Calculated properties

Tb6Mg23 (Fm-3m), interstitial H by r2SCAN (remark: 4f moments left out) => single-atom hydrogen binding energy in the host 0.87 eV, volume change on inserting one H atom 0.8 Å^3, change in total magnetic moment of the cell on adding one H atom 0.00 μB
CuGeO3 (#12) by r2SCAN+U+rVV10 => ρ_calc 4.99 g cm⁻³, energy relative to the most stable decomposition products 64 meV atom⁻¹; vs expt.: CuGeO3 (Pmma): density = 5.11 g/cm³
CuMnVO4 (#63) by r2SCAN+U => K_0 121 GPa
Ni16CrSi7O32 (#215) by r2SCAN+U => ΔH_f -1.99 eV per atom
CsHf11Bi3 (#12) by r2SCAN+rVV10 => mean atomic volume 26.1 Å³ per atom
La2IrGe3 (#69) by r2SCAN+rVV10 => ΔH_f -0.94 eV per atom
Cs2Cu3O4 (#12) by r2SCAN+U+rVV10 => mean atomic volume 18.2 Å³ per atom
NaBaAlWO6 (#216) by r2SCAN => K_0 183 GPa
TiTa4Si2Sb (#140) by r2SCAN => mean atomic volume 16.6 Å³ per atom
UCoGa5(112) surface (#123) by r2SCAN => surface energy γ 1.42 J m⁻²
Fe2Co(21-32) surface (#164) by r2SCAN => electron work function 4.21 eV
RaPb2TeSe2 (#164) by DD-r2SCANH with spin-orbit coupling => theoretical energy gap 1.21 eV
LuNiSi2(001) surface (#63), without spin polarization by r2SCAN => surface energy γ 1.52 J m⁻²
YCu8 (R-3m) by r2SCAN => shear modulus μ 43 GPa, E 116 GPa
CaTiN2 (#26) by PBEsol => ρ_calc 3.35 g cm⁻³, energy relative to the most stable decomposition products 83 meV atom⁻¹
Hf2TiOs2Au2 (I4/mmm), (001) surface by r2SCAN (remark: on (001), O next to Au, H to Au and Hf) => r²SCAN co-adsorption energy of adjacent H2O fragments 0.88 eV
Al2BiAs (#122) by HSE06 => theoretical minimum direct band gap 1.40 eV
La4NiAg (F-43m) by r2SCAN => theoretical energy gap 0.00 eV
Ca3CdSe3S (#221) by r2SCAN+rVV10 => magnetic moment per atom 0.00 Bohr magnetons per atom
ZnAl2O4 spinel by r2SCAN => K_0 213 GPa; vs expt.: bulk modulus = 201.7 GPa
Ba2Ca13Pt6In3 (C2/m) by r2SCAN => ρ_calc 5.50 g cm⁻³, energy relative to the most stable decomposition products 20 meV atom⁻¹, cohesive energy (E_coh) 3.78 eV per atom, density of states at the Fermi energy 0.39 per eV per atom
La18InSn4VO36 (#143) by HSE06 => theoretical energy gap 1.37 eV
Y2Ni2O7(331) surface (#227), without spin polarization by r2SCAN (remark: may be polar) => surface energy γ 1.54 J m⁻²
Sc4N3Br (#194) by r2SCAN => ρ_calc 4.60 g cm⁻³, cohesive energy (E_coh) 5.85 eV per atom, density of states at the Fermi energy 0.443 per eV per atom